Computed values

Formula; Space group; Case; Theory; Remark; Result
Mg2CdSe3; No. 9; -; r2SCAN+rVV10; -; ΔEf -1.2 eV atom⁻¹
SrYNi2P2; No. 194; -; DFT-r2SCAN; -; ΔEf -1.2 eV atom⁻¹
Zn2GeS4; No. 121; -; DFT-r2SCAN; -; "mass density 3.70 g/cm^3; energy above the convex hull of competing phases 7 meV/atom; cohesive energy Ec 3.37 eV atom⁻¹"
LaPd6Sn4; No. 187; -; DFT-r2SCAN; -; theoretical energy band gap 0.0 eV
La7PdNb24O72; No. 1; -; DFT-r2SCAN; the magnetic order is undecided; net magnetic moment μ 0.0 μB/atom
Tb10In3Sb3; No. 189; -; r2SCAN+rVV10; -; area fraction of {0001} facets in the Wulff shape 9.1 %
C3H3O3N7; No. 2; boron atom occupying a carbon lattice site; r2SCAN+rVV10, against HSE06's band edges; -; "energy separation between the deepest defect level and the nearest band edge 1.59 eV; defect donor level below the conduction band edge 4.13 eV; dopant acceptor ionisation energy from the valence-band edge 1.59 eV"
Ti2Ge3Si; Pmma; interstitial C; DFT-r2SCAN; -; "Eb of one added C atom -2.55 eV; volume change on inserting one C atom 11.3 Å^3; total magnetic moment of the cell with one extra C atom relative to the pristine cell 0.00 μB"
Th3Mn2Ge7; No. 65; -; DFT-r2SCAN; -; V/N 20 A^3/atom
CsCu3S2; P-3m1; -; DFT-r2SCAN; -; "mass density 3.93 g/cm^3; energy above the convex hull of competing phases -36 meV/atom; cohesive energy Ec 3.66 eV atom⁻¹"
Zr5C4; No. 87; -; DFT-PBEsol; -; "mass density 6.55 g/cm^3; energy above the convex hull of competing phases 30 meV/atom; total DOS at the Fermi energy 0.25 per eV per atom"
Co2SnAs(010) surface; No. 14; slab: large; learned potential, on a structure that it relaxed and DFT didn't; -; "ΔE_H* (MLFF energy and relaxation, not DFT-relaxed) -0.437 eV; MLIP adsorption energy of CO at the MLIP-relaxed geometry, without DFT relaxation -1.36 eV; adsorption energy difference (H minus CO) from a machine-learning interatomic potential at its own optimized geometry without DFT reoptimization 0.93 eV"
3R-AgInO2; -; -; the study of doping limits (r2SCAN+rVV10, against HSE06's band edges); -; "upper limit of the Fermi level under n-type doping, measured down from the CBM -0.73 eV; p-type pinning level E_pin − E_VBM -0.32 eV"
YAuPb; F-43m; -; DFT-r2SCAN; -; bulk modulus B0 80 GPa
BaSrCaMoO6; F-43m; -; r2SCAN+rVV10; -; "splitting between the lowest and next conduction bands at the conduction band minimum 1.15 eV; smallest energy separation to the next band among states near the valence band maximum 0.00 eV; effective hole mass mh* along the direction of smallest mass 2.38 mₑ; mh* along the heaviest direction 2.38 mₑ; magnitude of the exchange splitting of the valence band edge 0.00 eV; splitting between the top two valence bands at the VBM 0.00 eV"
Cu16In7Al8AsSe16S16; P1; -; r2SCANh; -; theoretical energy band gap 1.7 eV